## Fe5Ni6Cu in Cmmm
PBEsol results
remark: without LO-TO splitting
highest-frequency Γ mode without LO–TO splitting: 293 1/cm

## rhombohedral Sc4PtNi2Au (11-20) in R-3m, thickness t = 4.6 Å
PET-OMat-S (machine-learned potential) results
surface energy per unit area: 1.1 J/m^2

## monoclinic Ba6IrO2 (010) in C2/m, thickness t = 4.4 Å
HSE06 results
remark: doubtful: it includes the strain energy of another functional's geometry
surface energy per unit area: 0.3 J/m^2

## TlHfS2F in P21/m
r²SCAN results
enthalpy of formation: -2.0 eV/atom

## rhombohedral YBr3 in R-3, ultrathin sheet, layer count 4
HISS results
EA: 3.0 eV

## monoclinic LaScNiS3 (010) in P2_1/m, thickness t = 7.5 Å
HSE06 results
EA: 3.4 eV

## orthorhombic TiPdSi (110) in Pnma, thickness t = 4.8 Å
HSE06 results
calculated band gap: 0.0 eV

## tetragonal Hf2Zr2TiN5 in I4mm
HSE06 results
density of electronic states g(E) within roughly 0.4 eV on either side of the Fermi level: 0.307 states/eV per atom

## orthorhombic Pt3Ag5 in Cmmm
r²SCAN results
bulk modulus K: 151 GPa

## fergusonite YNbO4, Nb-site Si (SiNb), 1/4 substitution
HSE06 results
remark: doubtful: it includes the strain energy of another functional's geometry
substitution energy: 3.6 eV

## tetragonal CoAuSn4 (101) in P4/mmm, thickness t = 3.7 Å
r²SCAN results
remark: doubtful
density of electronic states g(E) within roughly 0.2 eV on either side of the Fermi level: 0.798 states/eV per atom

## tetragonal Ta2Nb2Mn in I4/mmm, neutral Nb vacancy (VNb), 25-atom cell, μi = μi(pure element)
HSE06 results
remark: doubtful: it includes the strain energy of another functional's geometry
formation energy: 3.0 eV

## orthorhombic Ga2SSe2 in Imm2
GW (G0W0 from r2SCAN) results
calculated largest energy gap near the Fermi level: 2.614 eV
calculated E_LUMO − E_HOMO: 2.614 eV

## tetragonal Ru4AuAl5 (110) in P4/mmm, thickness t = 8.6 Å
PBEsol results
WF: 4.8 eV

## orthorhombic Co2Al (100) in Cmmm, thickness t = 6.0 Å
PBEsol results
surface energy per unit area: 2.4 J/m^2

## CrB-type MnB (100), thickness t = 5.8 Å
PBEsol results
surface energy per unit area: 3.9 J/m^2

## monoclinic In5AlP4Sb2 in Pm
PET-OMAD-S (machine-learned potential) results
cell volume per atom: 27 Å^3/atom

## orthorhombic MgLa2Zn4In3 in C222
PBEsol results
density of electronic states g(E) within roughly 0.4 eV on either side of the Fermi level: 0.399 states/eV per atom

## orthorhombic W5Ag3 (100) in Immm, thickness t = 8.3 Å
rev-vdW-DF2 results
calculated band gap: 0.0 eV

## monoclinic Al2B4As3PSb2 in Cm
r²SCAN results
bulk modulus K: 100 GPa

## tetragonal La8Sb5Te in I-4, neutral Sb vacancy (VSb) (site 2 of 2), 28-atom cell, μi = μi(pure element)
LDA results
remark: doubtful: it includes the strain energy of another functional's geometry
formation energy: 4.1 eV

## monoclinic In3GaTeSe3 in Pm, ultrathin sheet, 1L
MVS results
remark: doubtful
EA: 3.6 eV

## tetragonal In6AlSb7 in I-4m2, neutral Sb vacancy (VSb) (site 4 of 4), 28-atom cell, μi = μi(pure element)
N12 results
remark: doubtful: it includes the strain energy of another functional's geometry
formation energy: 2.0 eV

## cubic MoO2 in Fm-3m
r²SCAN results
largest single-site spin moment (m_max): 1.458 Bohr magnetons

## rhombohedral Hf2CSe in R3m, Hf-site Mo (MoHf) (site 1 of 2), 1/14 substitution
OFR2 results
remark: doubtful: it includes the strain energy of another functional's geometry
substitution energy: 2.8 eV

## triclinic Sc6P2As3Sb in P-1, As-site Si (SiAs) (site 1 of 2), 1/9 substitution
HSE06 results
remark: doubtful: it includes the strain energy of another functional's geometry
substitution energy: 2.3 eV

## rhombohedral Si6C in R3m, C-site Ge (GeC) (site 1 of 2), 1/8 substitution
rev-vdW-DF2 results
density of electronic states g(E) within roughly 0.4 eV on either side of the Fermi level: 0.081 states/eV per atom

## cubic TaRhCoZn (110) in F-43m, thickness t = 6.4 Å
r²SCAN results
remark: doubtful
WF: 4.6 eV

## tetragonal Pt8Ge (100) in I4/mmm, thickness t = 4.1 Å
SCAN+rVV10 results
density of electronic states g(E) within roughly 0.2 eV on either side of the Fermi level: 1.815 states/eV per atom

## orthorhombic BaSr2Zn4 (100) in Immm, thickness t = 11.0 Å
PET-OMat-S (machine-learned potential) results
surface energy per unit area: 0.4 J/m^2

## ZrCrGe in P-62m
PBEsol results
a-axis length: 6.750 Å
c: 3.661 Å
volumetric mass density: 7.444 g/cm^3
avg. NN distance rNN: 2.586 Å
shortest interatomic distance d_min: 2.458 Å

## triclinic MgCdHg2Se4 in P-1
PET-OMat-S (machine-learned potential) results
remark: doubtful: it relaxed to a cell whose proportions differ from the given one's by over 8%
bulk modulus K: 11 GPa